Computed values

Within GGA-PBEsol, NaNbS2 (space group P-6m2) is found to have a theoretical minimum direct band gap of 1.539 eV.

SiGe (space group Imm2) (-2.4% biaxial strain in the (001) plane, other dimensions held) was studied in GW (G0W0 from r2SCAN), where its theoretical minimum direct band gap equals 1.058 eV.

3R-WS$_2$ (space group R3m, No. 160) was studied in DD-RSH-CAM, where its theoretical minimum direct band gap equals 2.507 eV. Measurements on WS2 (R3m) find a smallest direct gap of 2.06 eV (3R, 77 K, A exciton transition energy, exciton binding not added).

Within HSE, CdMgSe$_2$ (space group Pmn2$_1$, No. 31) is found to have a theoretical minimum direct band gap of 1.938 eV.

Within GGA-PBEsol, Pb2HgSn2S5 (space group R-3m) is found to have a theoretical minimum direct band gap of 0.179 eV.

PdTlRbF$_3$Br (space group Pm, No. 6) (ε$_{biax}$ = +2% in the (001) plane, all other strains zero) was studied in DD-r2SCANH, where its theoretical minimum direct band gap equals 4.664 eV.

Within B1WC, AlGaZnS$_2$O$_2$ (space group C2, No. 5) (-1% isotropic strain within the (001) plane) is found to have a theoretical minimum direct band gap of 2.816 eV, an E$_{strained}$ − E$_{unstrained}$ of 2.003 meV/atom and an average in-plane normal stress (+ tensile, − compressive) of -1.853 GPa.

Be$_2$CdS$_2$Se (space group Imm2, No. 44) (+0.8% uniaxial strain parallel to [100]) was studied in HSE, where its theoretical minimum direct band gap equals 2.735 eV.